RuCo3 (space group P4/mmm), using the FeCo3 cell parameters; LDA; calculated band gap 0.00 eV
PbCO3 (lead carbonate) (space group Pmmn), under 4 GPa; revPBE0; calculated band gap 5.67 eV; vs measured: PbCO3 (Pnma) at ambient pressure: band gap = 4.4 eV
LaNiAl (space group C2/m); HISS+SOC; calculated band gap 0.00 eV; vs measured: LaNiAl (phase not stated): band gap = 0 eV (a metal, no gap)
Si2SO3 (space group C2), C2-type order, 54% pairs of dissimilar atoms; HSE06; unit cell dimension a 8.901 Å; cell parameter along the b axis 4.898 Å; c-axis lattice parameter 5.420 Å; theoretical density 2.223 g cm⁻³; mean NN distance 1.696 Å
Na4In4As3P (space group P1); r2SCAN+SOC (remark: doubtful: it includes the strain energy of another functional's geometry); formation energy per atom -0.49 eV atom⁻¹
ordered Mg0.5Cd0.5S0.5Te0.25Se0.25 (space group Pm); mTASK; median of the optical transition energies 8.000 eV
Cd2Zn4S5Te (space group P3), (0001) plane strained biaxially by -1.5%; LAK; calculated minimum direct band gap 2.479 eV
Ti4MoSe8 (space group C2/m); PBEsol; average volume per atom 19.7 Å3/atom
ordered PbCdS1.5Te0.5 (space group Amm2); SG4; formation energy per atom -0.33 eV atom⁻¹
MgSc4Co5 (space group P4/mmm); MACE-MPA-0 (machine-learned potential) (remark: without LO-TO splitting); maximum zone-center phonon frequency (no LO-TO splitting) 298 1/cm
Ba7Bi3O2 (space group I4/mmm); r2SCAN; formation energy per atom -1.71 eV atom⁻¹
Zr3Pt2Se10 (space group C2/m); HSE06+D3(BJ); calculated minimum direct band gap 1.075 eV